Formula; Theory; Remark; Harmonic free energy of adsorption at 10 Pa (200 °C) [eV]; Harmonic free energy of adsorption at 10 Pa (300 °C) [eV]; Harmonic free energy of adsorption at 10 Pa (400 °C) [eV]
HF adsorbed on Al-terminated D023-ZrAl3(110); optB88-vdW//rev-vdW-DF2; "the same calculation in rev-vdW-DF2 missed its lab check on binding energies; some starts fell apart, so it may be short-lived"; 0.68; 0.88; 1.08
CuI* on Al/Cu-terminated η2-CuAl(001), Miller indices in the b < c < a setting; RPBE//rev-vdW-DF2; the same calculation in rev-vdW-DF2 missed its lab check on binding energies; -1.36; -1.12; -0.88